Calculated properties

r²SCAN predicts that Ta$_{15}$W (Pm$\bar{3}$m, #221) has a lattice parameter a of 6.592 Å.